[optB88-vdW on rev-vdW-DF2 geometries] H/Si(111) (1 ML, on-top sites), ordered monolayer of the alkene C13H27N (Si-H* + R-CH=CH2 → Si-CH2CH2R*, R = 11-aminoundecyl) (remark: not checked against measurements; a small difference, which magnifies errors): reaction energy ΔEr per molecule inserted into the monolayer (from 3.13 to 3.91 molecules/nm², negative if downhill) = -3.4 eV, reaction energy ΔEr per molecule inserted into the monolayer (from 3.91 to 5.21 molecules/nm², negative if downhill) = -0.3 eV
[rev-vdW-DF2] bare monoclinic ZrO2(001), ordered monolayer of the thiol C4H10S (R-SH → RS* + H*, R = butyl, H* on a surface anion) (remark: not checked against measurements; the surface may rebuild to a lower form; a small difference, which magnifies errors): reaction energy ΔEr per molecule inserted into the monolayer (from 2.48 to 3.73 molecules/nm², negative if downhill) = -1.4 eV
[BEEF-vdW on rev-vdW-DF2 geometries] clean Ir(111), ordered monolayer of the thiol C10H5F17S (R-SH → RS* + ½ H2, R = 1H,1H,2H,2H-perfluorodecyl) (remark: not checked against measurements; a thicker slab probably binds a little more strongly; a small difference, which magnifies errors): reaction energy ΔEr per molecule inserted into the monolayer (from 2.24 to 2.62 molecules/nm², negative if downhill) = -3.1 eV, reaction energy ΔEr per molecule inserted into the monolayer (from 2.62 to 3.14 molecules/nm², negative if downhill) = -1.8 eV
[BEEF-vdW on rev-vdW-DF2 geometries] bare tetragonal SrTiO3(001), TiO2-ended, ordered monolayer of the carboxylic acid C5H10O2 (R-COOH → RCOO* + H*, R = butyl, H* on a surface anion) (remark: not checked against measurements; a small difference, which magnifies errors): reaction energy ΔEr per molecule inserted into the monolayer (from 3.30 to 4.95 molecules/nm², negative if downhill) = -0.6 eV
[BEEF-vdW on rev-vdW-DF2 geometries] uncovered (110) surface of TiO₂ with the rutile structure, ordered monolayer of the phosphonic acid C7H9O3P (R-PO(OH)2 → RPO3H* + H*, R = benzyl, H* on a surface anion) (remark: not checked against measurements; sensitive to the slab's thickness; a small difference, which magnifies errors; at one density or more, protons moved, so the layer isn't quite the equation's product): reaction energy ΔEr per molecule inserted into the monolayer (from 2.61 to 3.49 molecules/nm², negative if downhill) = -1.2 eV
[r2SCAN+rVV10 on rev-vdW-DF2 geometries] hydroxylated (11̄02) surface of α-Al₂O₃, with 4.1 terminal and 4.1 bridging OH per square nanometre, ordered monolayer of the aminosilane C22H49NSi (O-H* + R-SiMe2(NMe2) → O-SiMe2R* + HNMe2, R = octadecyl) (remark: not checked against measurements; a small difference, which magnifies errors): reaction energy ΔEr per molecule inserted into the monolayer (from 2.05 to 2.74 molecules/nm², negative if downhill) = -1.4 eV
[optB88-vdW on rev-vdW-DF2 geometries] uncovered (110) surface of GeO₂ with the rutile structure, ordered monolayer of the sulfonic acid C6H6O3S (R-SO3H → RSO3* + H*, R = phenyl, H* on a surface anion) (remark: not checked against measurements; sensitive to the slab's thickness; a small difference, which magnifies errors; at one density or more, not every molecule is bonded to the surface; at one density or more, protons moved, so the layer isn't quite the equation's product): reaction energy ΔEr per molecule inserted into the monolayer (from 3.74 to 4.20 molecules/nm², negative if downhill) = 0.1 eV